First-principles data

According to vdW-DF2, acetylacetone (enol) adsorbed on TiN(111), with a full layer of O in the places of the next N (adsorbed as the whole molecule, 1.08 per square nanometre) (remark: not checked against measurements; an idealized termination; at best metastable, as a reacted form is lower in r2SCAN+rVV10; a bond of the surface opens) has an E<sub>slab</sub>+ads − E<sub>slab</sub> − E<sub>ads</sub>,free of -1.56 eV.